Computed values

## CdCN$_2$ [No. 166], Ti-for-Cd substitution, 1 in every 16 substituted
PBEsol+SOC results
total spin magnetic moment of the cell: 2 Bohr magnetons
highest spin magnetic moment among all atomic sites: 1.349 Bohr magnetons
largest magnitude of the atomic orbital moment μ$_L$: 0.030 Bohr magnetons

## Ca$_2$N, film with its surfaces parallel to the (11-20) planes, roughly 7 Å in thickness, outermost Ca sites occupied by Mg
DFT (LDA) results
workfunction: 3.26 eV

## AuCo$_2$Zr$_2$ [No. 127], neutral Co-on-Zr antisite defect, supercell size: 30 atoms, reference: pure elements
DFT (r2SCAN) results
remark: doubtful: the cells may be in different spin or electronic states, so their differences needn't come from the stated change
defect formation enthalpy ΔH$_f$: 0.53 eV

## Ca2Mg6Y [P6/mmm], (11-20) surface, 13.6 Å film
r2SCAN+SOC results
remark: doubtful: it includes the strain energy of another functional's geometry
surface energy γ: 0.89 J/m^2

## Fe$_4$Mn [No. 69], (001)-oriented surface, film thickness 9.9 Å
DFT (LDA) results
workfunction: 4.96 eV

## Bi$_4$InTe$_7$ [No. 164], neutral Bi vacancy defect (site 1 of 2), supercell of 36 atoms
rVV10 results
remark: doubtful: the average over energy may be far from the value at the Fermi level itself, and can even change the other way
density of states within about 0.4 eV of the Fermi energy: 0.308 states/eV per atom

## Pb$_2$Ca$_2$Te$_3$S [No. 139]
MACE-MPA-0 (machine-learned potential) results
incompressibility: 40 GPa

## Au2In2SnBi [R3m], (11-20) surface, 6.9 Å film
hybrid DFT (HSE06) results
remark: doubtful
density of states within about 0.2 eV of the Fermi energy: 0.414 states/eV per atom

## Y3Au2Al [P4/mmm], neutral Al-on-Au antisite, 24-atom cell, from the pure elements
DFT-PBEsol results
remark: doubtful
defect formation enthalpy ΔH$_f$: 1.02 eV

## V$_2$TiHfGe$_2$ [No. 107]
SG4 results
density of states within about 0.4 eV of the Fermi energy: 0.606 states/eV per atom

## InKSbH [No. 160], (11-20)-oriented surface, film thickness 9.1 Å
DFT-PBEsol results
electron affinity: 2.97 eV

## Pd$_4$Ti$_3$ [No. 139], (001)-oriented surface, film thickness 10.2 Å
DFT (r2SCAN) results
density of states within about 0.2 eV of the Fermi energy: 1.060 states/eV per atom

## Al$_7$Ni [No. 225], Co-for-Ni substitution, 1 in every 4 substituted
DFT (LDA) results
substitution energy: 0.23 eV

## Ni$_2$Gd [No. 227]
DFT-PBEsol results
density of states within about 0.4 eV of the Fermi energy: 0.699 states/eV per atom
spin polarisation near the Fermi level: -3.76 %
highest spin magnetic moment among all atomic sites: 6.992 Bohr magnetons

## AlGa$_3$N$_2$P$_2$ [No. 1], neutral N vacancy defect (site 3 of 4), supercell size: 32 atoms, reference: pure elements
PET-MAD-S 1.6 (machine-learned potential) results
defect formation enthalpy ΔH$_f$: 2.27 eV

## BiCuCa [No. 186], (10-10)-oriented surface, film thickness 4.0 Å
DFT (r2SCAN) results
surface energy γ: 0.77 J/m^2